First-principles data

Calculations on RbTlAg2Te2 [Pmma] (P2/m order with 50% unlike pairs) with DFT (r2SCAN) yield a volume of 32.6 Å³ per atom.

With DFT-PBEsol, we obtain for tetragonal palladium sulfide Pd₄S [P-42₁c] a mean density of states in a window of roughly ±0.4 eV centred on EF of 0.593 states/eV per atom.

Calculations on SiSn [Cm] (-1.5% biaxial strain in the (001) plane) with PET-OMat-S (machine-learned potential) yield a volume of 29.8 Å³ per atom.

Calculations on Ag2ScAlS2Te2 [C2] with PET-MAD-S 1.6 (machine-learned potential) yield an E_f of -0.85 eV per atom.

Calculations on tetragonal Mn₂LaGeSi [I4mm] (alternating spin-up and spin-down (110) planes) with mBEEF (remark: doubtful: it includes the strain energy of another functional's geometry) yield a total energy relative to the ferromagnetically initialized calculation of -51.37 meV per Mn atom.

Calculations on NbW2Re4 [I4mm] with DFT (LDA) yield a mean density of states in a window of roughly ±0.2 eV centred on EF of 0.865 states/eV per atom.

With GLLB-SC, we obtain for K4InBrCl4 [Cm] (-1.2% biaxial strain in the (001) plane) a calculated minimum direct band gap of 5.200 eV.

Calculations on cubic ZrRuCo₄ intermetallic [F-43m] with DFT-PBEsol yield a volume of 12.4 Å³ per atom.

With rVV10, we obtain for trigonal Nb₂SSeTe₂ [P3m1] (under biaxial strain of +1% in the (0001) plane) a mean density of states in a window of roughly ±0.4 eV centred on EF of 0.779 states/eV per atom, a strain-induced change in total energy of 2.324 meV atom⁻¹ and an average in-plane normal stress (+ tensile, − compressive) of 1.413 GPa.

With TPSS, we obtain for monoclinic AgScS₂O₈ [C2/m] (remark: doubtful: it includes the strain energy of another functional's geometry) an E_f of -1.66 eV per atom.

With MACE-MPA-0 (machine-learned potential), we obtain for hexagonal gold bismuth oxide AuBiO₂ [P6₃/mmc] a volume of 18.7 Å³ per atom.

With hybrid DFT (HSE06), we obtain for rhombohedral Zn₄S₃Te [R3m] (pressure: 2 GPa) a volume of 21.5 Å³ per atom.